Calculated properties

compound & case & functional & remark & base-10 logarithm of the desorption rate constant in s⁻¹ at 200 °C & base-10 logarithm of the desorption rate constant in s⁻¹ at 300 °C & base-10 logarithm of the desorption rate constant in s⁻¹ at 400 °C \\
\hline
MoO2Cl2 adsorbed on the Mo (110) facet & - & detailed balance with unit sticking on RPBE//rev-vdW-DF2 & the same calculation in rev-vdW-DF2 missed its lab check on binding energies & -12.0 & -6.7 & -3.1 \\
Mo(N(CH3)2)4 adsorbed on Si-terminated hexagonal MoSi2(10-11) & - & detailed balance with unit sticking on rev-vdW-DF2 & this method missed its lab check on binding energies & -1.8 & 2.5 & 5.6 \\
RuCp2 adsorbed on Ru(0001) & - & detailed balance with unit sticking on optB88-vdW//rev-vdW-DF2 & the same calculation in rev-vdW-DF2 missed its lab check on binding energies & 4.7 & 6.6 & 7.9 \\
EtCpH adsorbed on Rh(111) & EtCpH: 1-ethylcyclopentadiene & detailed balance with unit sticking on rev-vdW-DF2 & this method missed its lab check on binding energies & -7.0 & -2.5 & 0.7 \\